Compound, Space group, System, Functional, Result
Al3PAs2, I-4m2, +1.6% biaxial strain in the (110) plane, r2SCAN meta-GGA, a-axis length 3.968 Å; cell parameter along the c axis 17.07 Å; density ρ 3.235 g/cm^3; mean nearest-neighbor separation 2.433 Å; minimum first-shell coordination distance d_min of Al 2.405 Å; largest Al–ligand distance in the first coordination shell 2.460 Å
rhombohedral ScZnAlO₄, "R3m, #160", uniaxial [0001] strain of -1.2%, r2SCAN meta-GGA, strain energy 1.168 meV per atom; axial stress under uniaxial loading (tensile positive) -2.730 GPa
orthorhombic Zn₂ZrO₄, "Pbam, #55", -, GGA-PBEsol, "mh* (harmonic average over directions) 1.495 m0; Hill-averaged shear modulus GH 58.35 GPa; VRH-averaged elastic modulus E 156.7 GPa; polycrystalline Poisson's ratio ν (Hill average) 0.343; speed of sound (longitudinal, polycrystalline) 6.497 km/s"
rhombohedral Hg₅Se₄Te, "R3m, #160", -, PET-OMat-S (machine-learned potential), Hill-averaged shear modulus GH 14.12 GPa; VRH-averaged elastic modulus E 37.76 GPa; C11 62.39 GPa; C12 28.54 GPa; C13 24.75 GPa; C33 67.17 GPa
cubic MgTiIrGa, "F4̄3m, #216", -, r2SCAN meta-GGA, bulk elastic modulus 162 GPa
tetragonal Zn₂Y₆Ga₃Si, "I4mm, #107", -, SevenNet-l3i5 (machine-learned potential), "C44 27.45 GPa; polycrystalline Poisson's ratio ν (Hill average) 0.375; speed of sound (longitudinal, polycrystalline) 4.015 km/s; transverse acoustic velocity vT in polycrystalline form 1.795 km/s; elastic Debye temperature θD 213.0 K"
trigonal Zr₃NbSi₂C₂, "P3m1, #156", -, PET-OMat-S (machine-learned potential), frequency of the lowest Γ-point optical mode (negative values denote imaginary frequencies) 80.36 cm⁻¹
tetragonal ScAg₂GaS₄, "I4̄, #82", -, GGA-PBEsol, ε(0) 10